Computed values

formula; system; theory; remark; result
amorphous InGaZnO4 of low density (4.75 g/cm³); "Ga atom (bonded to 4 O; 3.28 Å from the defect) at an O vacancy (charge +2; the missing O was bonded to 2 In and 1 Ga; nearest metals In at 2.1 Å, In at 2.3 Å, Ga at 2.7 Å, Ga at 3.3 Å and Ga at 3.9 Å)"; HSE06 on r2SCAN geometries; "such values missed their lab check; a learned potential made the glass"; quadrupole coupling C_Q of ⁷¹Ga 10.8 MHz
amorphous Ga2O3; Ga atom (bonded to 4 O at 1.82 to 1.87 Å) (the highest in coupling of 3 such), undefected host, quenched structure no. 2; HSE06 on r2SCAN geometries; "such values missed their lab check; a learned potential made the glass"; quadrupole coupling C_Q of ⁷¹Ga 19.0 MHz
amorphous Ga-Zn oxide (Ga:Zn = 2:1); "Ga atom (bonded to 4 O; 2.90 Å from the defect) at an O vacancy (charge +2; the missing O was bonded to 1 Ga and 2 Zn; nearest metals Ga at 1.9 Å, Zn at 2.9 Å, Ga at 2.9 Å, Zn at 3.0 Å and Zn at 3.1 Å)"; r2SCAN; "such values missed their lab check; a learned potential made the glass"; "quadrupole coupling C_Q of ⁷¹Ga -18.3 MHz; field-gradient asymmetry η 0.19"
amorphous indium gallium oxide with an atomic In:Ga ratio of 1:1; "Ga atom (bonded to 4 O; 3.56 Å from the defect) at interstitial H (charge -1; as a hydroxyl; nearest metals Ga at 2.5 Å, In at 2.7 Å, Ga at 2.8 Å, In at 3.1 Å and Ga at 3.3 Å)"; LAK on r2SCAN geometries; "such values missed their lab check; a learned potential made the glass; it may ionize in a larger cell; metals trap two of the electrons, and in HSE06 such forms are almost never as stable as charge +1; includes a lasting rearrangement of the glass; the sign means little, as η is near 1"; quadrupole coupling C_Q of ⁷¹Ga 6.9 MHz
amorphous Ga-Zn oxide (Ga:Zn = 1:5); Ga atom (bonded to 4 O at 1.80 to 1.87 Å) (the lower in coupling of 2 such), defect-free, quenched sample 1; LAK on r2SCAN geometries; "such values missed their lab check; a learned potential made the glass"; quadrupole coupling C_Q of ⁷¹Ga 11.6 MHz
amorphous In-Ga-Zn oxide (In:Ga:Zn = 1:2:1); "Ga atom (bonded to 4 O; 3.18 Å from the defect) (the higher in coupling of 2 such) at interstitial H (charge +1; as a hydroxyl; nearest metals Zn at 2.5 Å, Zn at 2.5 Å, Zn at 2.5 Å, Ga at 3.2 Å and Ga at 3.2 Å)"; LAK on r2SCAN geometries; "such values missed their lab check; a learned potential made the glass"; quadrupole coupling C_Q of ⁷¹Ga 13.9 MHz
amorphous gallium zinc oxide with an atomic Ga:Zn ratio of 1:1; Ga atom (bonded to 4 O at 1.82 to 1.91 Å), undefected host, quenched structure no. 2; r2SCAN; "such values missed their lab check; a learned potential made the glass"; "quadrupole coupling C_Q of ⁷¹Ga -16.6 MHz; field-gradient asymmetry η 0.44"
amorphous Ga-Zn oxide (Ga:Zn = 5:1); Ga atom (bonded to 4 O at 1.81 to 1.89 Å), defect-free, quenched sample 2; r2SCAN with semicore states; "such values missed their lab check; a learned potential made the glass"; quadrupole coupling C_Q of ⁷¹Ga 33.1 MHz
amorphous indium gallium oxide with an atomic In:Ga ratio of 1:2; "Ga atom (neighbours O at 1.84, 1.85 and 1.87 Å; H at 1.56 Å; nearest metal Ga at 2.96 Å; 1.56 Å from the defect) at an O vacancy holding two H (charge 0; as two H on metals; the missing O was bonded to 4 Ga; nearest metals Ga at 1.6 Å, Ga at 2.1 Å, Ga at 2.3 Å, Ga at 2.3 Å and Ga at 3.2 Å)"; LAK on r2SCAN geometries; "such values missed their lab check; a learned potential made the glass"; "quadrupole coupling C_Q of ⁷¹Ga -16.1 MHz; field-gradient asymmetry η 0.45"
amorphous phase of In-Ga-Zn-O with 3:1:1 cation stoichiometry; "Ga atom (bonded to 5 O; 3.88 Å from the defect) at an O vacancy (charge 0; the missing O was bonded to 2 In and 1 Zn; nearest metals In at 2.0 Å, Zn at 2.1 Å, In at 2.6 Å, In at 2.7 Å and Ga at 3.4 Å)"; LAK on r2SCAN geometries; "such values missed their lab check; a learned potential made the glass; it may ionize in a larger cell"; quadrupole coupling C_Q of ⁷¹Ga 14.9 MHz
amorphous phase of In-Ga-Zn-O with 1:3:2 cation stoichiometry; "Ga atom (bonded to 4 O; 3.85 Å from the defect) at an O vacancy holding one H (charge -1; as H on metal; the missing O was bonded to 2 Ga and 1 Zn; nearest metals Zn at 1.2 Å, Ga at 1.8 Å, Ga at 2.2 Å, Zn at 3.1 Å and Zn at 3.6 Å)"; HSE06 on r2SCAN geometries; "such values missed their lab check; a learned potential made the glass; metals trap two of the electrons, and in HSE06 such forms are almost never as stable as charge +1; includes a lasting rearrangement of the glass"; quadrupole coupling C_Q of ⁷¹Ga -23.6 MHz
amorphous In-Ga-Zn oxide (In:Ga:Zn = 2:2:1); "Ga atom (bonded to 4 O; 3.11 Å from the defect) at interstitial H (charge -1; as H on metal; nearest metals Zn at 1.8 Å, In at 1.8 Å, Ga at 2.5 Å, Ga at 3.1 Å and In at 3.2 Å)"; LAK on r2SCAN geometries; "such values missed their lab check; a learned potential made the glass; usually not the lowest form at this charge"; quadrupole coupling C_Q of ⁷¹Ga 27.0 MHz
amorphous In-Ga-Zn oxide (In:Ga:Zn = 1:1:2); "Ga atom (bonded to 4 O; 3.57 Å from the defect) at an O vacancy holding one H (charge -1; as H on metal; the missing O was bonded to 2 Ga and 1 Zn; nearest metals In at 1.8 Å, Zn at 2.1 Å, Ga at 2.7 Å, In at 3.0 Å and Ga at 3.1 Å)"; LAK on r2SCAN geometries; "such values missed their lab check; a learned potential made the glass; it may ionize in a larger cell; metals trap two of the electrons, and in HSE06 such forms are almost never as stable as charge +1"; quadrupole coupling C_Q of ⁷¹Ga 20.7 MHz
amorphous In-Ga oxide (In:Ga = 1:5); "Ga atom (bonded to 5 O; 2.36 Å from the defect) at interstitial H (charge +1; as a hydroxyl; nearest metals Ga at 2.4 Å, Ga at 2.5 Å, In at 2.5 Å, Ga at 2.8 Å and Ga at 2.9 Å)"; LAK on r2SCAN geometries; "such values missed their lab check; a learned potential made the glass"; quadrupole coupling C_Q of ⁷¹Ga 23.0 MHz